First-principles data

With HSE06@PBE, we obtain for K2ZnSiSe4 in I-4 (in the unit cell of K2CdSiSe4) a calculated band gap of 2.8 eV.